First-principles data

Formula, Case, Functional, Remark, Result
the gas-phase addition OsO4 + HF → OsO3(OH)F, -, transition-state theory with Eckart tunneling on r2SCAN-D4//ωB97X-D3(BJ), not checked against measurements; may be far slower at low pressure, log10 of the high-pressure-limit rate constant (cm³ molecule⁻¹ s⁻¹) at 100 °C -22.3; log10 of the high-pressure-limit rate constant (cm³ molecule⁻¹ s⁻¹) at 200 °C -20.2; log10 of the high-pressure-limit rate constant (cm³ molecule⁻¹ s⁻¹) at 300 °C -18.9; log10 of the high-pressure-limit rate constant (cm³ molecule⁻¹ s⁻¹) at 400 °C -17.9
protonolysis reaction WBr5(g) + CH3OH(g) → W(CH3O)Br4(g) + HBr(g), -, transition-state theory with Eckart tunneling on r2SCAN-D4//ωB97X-D3(BJ), the same calculation in ωB97M-V missed its lab check on rates; strong spin-orbit coupling is left out, log10 of the high-pressure-limit rate constant (cm³ molecule⁻¹ s⁻¹) at 100 °C -13.1; log10 of the high-pressure-limit rate constant (cm³ molecule⁻¹ s⁻¹) at 200 °C -13.4; log10 of the high-pressure-limit rate constant (cm³ molecule⁻¹ s⁻¹) at 300 °C -13.6; log10 of the high-pressure-limit rate constant (cm³ molecule⁻¹ s⁻¹) at 400 °C -13.7
the gas-phase protolysis MoO(OH)2Cl2 + H2O → MoO(OH)3Cl + HCl, -, transition-state theory with Eckart tunneling on PW6B95-D3(BJ)//ωB97X-D3(BJ), the same calculation in ωB97M-V missed its lab check on rates, log10 of the high-pressure-limit rate constant (cm³ molecule⁻¹ s⁻¹) at 100 °C -15.8; log10 of the high-pressure-limit rate constant (cm³ molecule⁻¹ s⁻¹) at 200 °C -15.4; log10 of the high-pressure-limit rate constant (cm³ molecule⁻¹ s⁻¹) at 300 °C -15.0; log10 of the high-pressure-limit rate constant (cm³ molecule⁻¹ s⁻¹) at 400 °C -14.8
gas-phase abstraction pathway from In(CH3)3 + CF3 to In(CH2)(CH3)2 + CHF3, -, transition-state theory with Eckart tunneling on PW6B95-D3(BJ)//ωB97X-D3(BJ), -, log10 of the high-pressure-limit rate constant (cm³ molecule⁻¹ s⁻¹) at 100 °C -18.0; log10 of the high-pressure-limit rate constant (cm³ molecule⁻¹ s⁻¹) at 200 °C -17.4; log10 of the high-pressure-limit rate constant (cm³ molecule⁻¹ s⁻¹) at 300 °C -17.0; log10 of the high-pressure-limit rate constant (cm³ molecule⁻¹ s⁻¹) at 400 °C -16.6
gas-phase oxidative addition CuCp + HCl → CuHCpCl, -, transition-state theory with Eckart tunneling on r2SCAN-D4//ωB97X-D3(BJ), "the same calculation in ωB97M-V missed its lab check on rates; needs a change of spin, so may be far slower; may be far slower at low pressure; a path in another spin may be far faster", log10 of the triplet-channel high-pressure limiting rate coefficient in cm³ molecule⁻¹ s⁻¹ at 100 °C -22.2; log10 of the triplet-channel high-pressure limiting rate coefficient in cm³ molecule⁻¹ s⁻¹ at 200 °C -19.9; log10 of the triplet-channel high-pressure limiting rate coefficient in cm³ molecule⁻¹ s⁻¹ at 300 °C -18.4; log10 of the triplet-channel high-pressure limiting rate coefficient in cm³ molecule⁻¹ s⁻¹ at 400 °C -17.3
protonolysis reaction Hf(CH3O)2(NH2)2(g) + NH3(g) → Hf(CH3O)(NH2)3(g) + CH3OH(g), -, transition-state theory with Eckart tunneling on r2SCAN-D4//ωB97X-D3(BJ), the same calculation in ωB97M-V missed its lab check on rates, log10 of the high-pressure-limit rate constant (cm³ molecule⁻¹ s⁻¹) at 100 °C -19.5; log10 of the high-pressure-limit rate constant (cm³ molecule⁻¹ s⁻¹) at 200 °C -17.1; log10 of the high-pressure-limit rate constant (cm³ molecule⁻¹ s⁻¹) at 300 °C -16.0; log10 of the high-pressure-limit rate constant (cm³ molecule⁻¹ s⁻¹) at 400 °C -15.5
the gas-phase ligand exchange Ti(CH3)I3 + Al(CH3)3 → Ti(CH3)2I2 + Al(CH3)2I, -, transition-state theory with Eckart tunneling on PW6B95-D3(BJ)//ωB97X-D3(BJ), "not checked against measurements; a lower saddle may exist; overstated, as the saddle lies below the reactants", log10 of the high-pressure-limit rate constant (cm³ molecule⁻¹ s⁻¹) at 100 °C -13.5; log10 of the high-pressure-limit rate constant (cm³ molecule⁻¹ s⁻¹) at 200 °C -13.8; log10 of the high-pressure-limit rate constant (cm³ molecule⁻¹ s⁻¹) at 300 °C -14.0; log10 of the high-pressure-limit rate constant (cm³ molecule⁻¹ s⁻¹) at 400 °C -14.1
Co(tmeda)Cl2 + CH3 → Co(CH3N(CH2)CH2CH2N(CH3)CH3)Cl2 + CH4 in the gas phase, tmeda: tetramethylethylenediamine, transition-state theory with Eckart tunneling on PW6B95-D3(BJ)//ωB97X-D3(BJ), not checked against measurements; spin-contaminated, log10 of the high-pressure-limit rate constant (cm³ molecule⁻¹ s⁻¹) at 100 °C -17.9; log10 of the high-pressure-limit rate constant (cm³ molecule⁻¹ s⁻¹) at 200 °C -17.2; log10 of the high-pressure-limit rate constant (cm³ molecule⁻¹ s⁻¹) at 300 °C -16.6; log10 of the high-pressure-limit rate constant (cm³ molecule⁻¹ s⁻¹) at 400 °C -16.1
gas-phase reaction of Ti(N(CH3)2)4 with H2O2 to form Ti(N(CH3)2)3(OOH) and HN(CH3)2, -, transition-state theory with Eckart tunneling on ωB97M-V//ωB97X-D3(BJ), "this method missed its lab check on rates; part of the path wasn't followed, so the barrier may be higher; overstated, as the saddle lies below the reactants", log10 of the high-pressure-limit rate constant (cm³ molecule⁻¹ s⁻¹) at 100 °C -12.9; log10 of the high-pressure-limit rate constant (cm³ molecule⁻¹ s⁻¹) at 200 °C -13.4; log10 of the high-pressure-limit rate constant (cm³ molecule⁻¹ s⁻¹) at 300 °C -13.6; log10 of the high-pressure-limit rate constant (cm³ molecule⁻¹ s⁻¹) at 400 °C -13.8
protonolysis reaction Pt(CH3O)2F4(g) + CH3OH(g) → Pt(CH3O)3F3(g) + HF(g), -, transition-state theory with Eckart tunneling on PW6B95-D3(BJ)//ωB97X-D3(BJ), the same calculation in ωB97M-V missed its lab check on rates; strong spin-orbit coupling is left out, log10 of the high-pressure-limit rate constant (cm³ molecule⁻¹ s⁻¹) at 100 °C -21.6; log10 of the high-pressure-limit rate constant (cm³ molecule⁻¹ s⁻¹) at 200 °C -19.9; log10 of the high-pressure-limit rate constant (cm³ molecule⁻¹ s⁻¹) at 300 °C -18.8; log10 of the high-pressure-limit rate constant (cm³ molecule⁻¹ s⁻¹) at 400 °C -17.9
gas-phase protolysis Rh(C2H4)2(acac) + HBr → Rh(C2H4)2Br + Hacac, "Hacac: acetylacetone (enol), acac: acetylacetonate", transition-state theory with Eckart tunneling on PW6B95-D3(BJ)//ωB97X-D3(BJ), the same calculation in ωB97M-V missed its lab check on rates, log10 of the high-pressure-limit rate constant (cm³ molecule⁻¹ s⁻¹) at 100 °C -15.9; log10 of the high-pressure-limit rate constant (cm³ molecule⁻¹ s⁻¹) at 200 °C -15.4; log10 of the high-pressure-limit rate constant (cm³ molecule⁻¹ s⁻¹) at 300 °C -15.0; log10 of the high-pressure-limit rate constant (cm³ molecule⁻¹ s⁻¹) at 400 °C -14.7
the gas-phase protolysis Mo(OH)2Cl3 + H2O → Mo(OH)3Cl2 + HCl, -, transition-state theory with Eckart tunneling on ωB97M-V//ωB97X-D3(BJ), this method missed its lab check on rates, log10 of the high-pressure-limit rate constant (cm³ molecule⁻¹ s⁻¹) at 100 °C -15.8; log10 of the high-pressure-limit rate constant (cm³ molecule⁻¹ s⁻¹) at 200 °C -15.5; log10 of the high-pressure-limit rate constant (cm³ molecule⁻¹ s⁻¹) at 300 °C -15.2; log10 of the high-pressure-limit rate constant (cm³ molecule⁻¹ s⁻¹) at 400 °C -14.9
the gas-phase silylation Cu(iPr-amd) + SiH2Cl2 → Cu(SiHCl2) + HiPr-amd, "HiPr-amd: N,N'-diisopropylacetamidine, iPr-amd: N,N'-diisopropylacetamidinate", transition-state theory with Eckart tunneling on PBE0-D3(BJ)//ωB97X-D3(BJ), "not checked against measurements; overstated, as the saddle lies below the reactants; the pair may be trapped as a complex", log10 of the high-pressure-limit rate constant (cm³ molecule⁻¹ s⁻¹) at 100 °C -9.7; log10 of the high-pressure-limit rate constant (cm³ molecule⁻¹ s⁻¹) at 200 °C -10.6; log10 of the high-pressure-limit rate constant (cm³ molecule⁻¹ s⁻¹) at 300 °C -11.4; log10 of the high-pressure-limit rate constant (cm³ molecule⁻¹ s⁻¹) at 400 °C -11.9
gas-phase ligand exchange Sn(N(CH3)2)4 + Si2H6 → SnH(N(CH3)2)3 + CH3N(CH3)SiH2SiH3, -, transition-state theory with Eckart tunneling on PW6B95-D3(BJ)//ωB97X-D3(BJ), not checked against measurements, log10 of the high-pressure-limit rate constant (cm³ molecule⁻¹ s⁻¹) at 100 °C -19.2; log10 of the high-pressure-limit rate constant (cm³ molecule⁻¹ s⁻¹) at 200 °C -18.3; log10 of the high-pressure-limit rate constant (cm³ molecule⁻¹ s⁻¹) at 300 °C -17.7; log10 of the high-pressure-limit rate constant (cm³ molecule⁻¹ s⁻¹) at 400 °C -17.3
the gas-phase reaction Ru(acac)2(CO) + SiH3OH → RuH(OSiH3)(acac)2(CO), "second reactant: a molecular model of a lone silanol, in its smallest model; surface modeled: silica; acac: acetylacetonate", transition-state theory with Eckart tunneling on ωB97M-V//ωB97X-D3(BJ), not checked against measurements, log10 of the high-pressure-limit rate constant (cm³ molecule⁻¹ s⁻¹) at 100 °C -32.7; log10 of the high-pressure-limit rate constant (cm³ molecule⁻¹ s⁻¹) at 200 °C -29.1; log10 of the high-pressure-limit rate constant (cm³ molecule⁻¹ s⁻¹) at 300 °C -26.6; log10 of the high-pressure-limit rate constant (cm³ molecule⁻¹ s⁻¹) at 400 °C -24.9
gas-phase addition MoO2(acac)2 + SiH2Cl2 → MoO(SiH2ClO)(acac)2Cl, acac: acetylacetonate, transition-state theory with Eckart tunneling on r2SCAN-D4//ωB97X-D3(BJ), "not checked against measurements; part of the path wasn't followed, so the barrier may be higher; may be far slower at low pressure", log10 of the high-pressure-limit rate constant (cm³ molecule⁻¹ s⁻¹) at 100 °C -21.4; log10 of the high-pressure-limit rate constant (cm³ molecule⁻¹ s⁻¹) at 200 °C -20.3; log10 of the high-pressure-limit rate constant (cm³ molecule⁻¹ s⁻¹) at 300 °C -19.6; log10 of the high-pressure-limit rate constant (cm³ molecule⁻¹ s⁻¹) at 400 °C -19.0